{"compound": "AuInO2", "space_group": "R-3m", "system": "temperature: 300, carriers: electrons, doping: 19", "method": "AMSET in r2SCAN with spin-orbit coupling", "AMSET electron drift mobility at T = 300 K [cm²/(V s)]": 161, "AMSET-predicted Seebeck coefficient α at 300 K for 10¹⁹ cm⁻³ electron doping [μV K⁻¹]": -192, "maximum n-type power factor at 300 K (AMSET) [μW/(cm K²)]": 6.1}